Calculated properties

- KB3S5 in P1, No. 1, uniaxially strained by +2.4% along [010], zero transverse strain: HSE06 hybrid DFT calculated direct band gap 3.655 eV, ΔE vs. the undeformed cell 5.028 meV atom⁻¹, uniaxial tensile stress (negative in compression) 3.065 GPa
- Ca2LiAsO in P4/mmm, No. 123, constrained to the LiCa2PO lattice: TASK calculated direct band gap 1.258 eV
- AuLiH2 in R-3m, No. 166: mBJ calculated direct band gap 1.381 eV
- In2CaB2O7 in R32, No. 155, at a pressure of 2 GPa: DFT (PBEsol) calculated direct band gap 2.640 eV
- WMoNaCs3O8 in P3m1, No. 156, biaxial ε∥ = +0.5%, (0001) plane: HSE06 hybrid DFT calculated direct band gap 6.247 eV
- AlTaSeCl4 in C2, No. 5: DFT-LDA calculated direct band gap 0.408 eV
- MgCd2Zn3Te6 in P3m1: HSE06 hybrid DFT calculated direct band gap 1.776 eV
- LiIO3 in P63, +0.8% biaxial strain in the (0001) plane: M06-2X calculated direct band gap 8.501 eV
- SrAl2P2 in P63/mmc: evGW@r2SCAN calculated direct band gap 2.313 eV
- Au3Li3H4F2 in Cm, No. 8: HSE06 hybrid DFT calculated direct band gap 1.752 eV
- Cd3MgS2Se2 in R3m, No. 160, biaxial ε∥ = -2%, (0001) plane: HSE06 hybrid DFT calculated direct band gap 1.264 eV, ΔE vs. the undeformed cell 7.253 meV atom⁻¹, ⟨σ∥⟩ (tension positive) -2.834 GPa
- 3R-MoSe2 in R3m, No. 160: HSE06 hybrid DFT calculated direct band gap 1.903 eV; vs experimental value: MoSe2 (P63/mmc): smallest direct gap 1.55 eV (single crystal, 300 K, A exciton transition energy, exciton binding not added, piezoreflectance)